According to rev-vdW-DF2, the transition state for fluorine diffusion into Si-terminated tetragonal MoSi₂(112) (most weakly bound F adatom at a coverage of 4.8 atoms/nm² (4 per cell), the rest remaining adsorbed, between its most stable surface site and its most stable subsurface site within 2.15 Å of the surface) (remark: the highest saddle may be that of a move along the surface; the saddle leads to a state with a displaced host atom) has a vertical position of F above the clean surface's outermost atoms of 1.10 Å, a d_min(F–Si) of 1.73 Å, a minimum separation between this F and the remaining F adatoms of 2.52 Å and a Bader net atomic charge Q(F) of -0.89 e.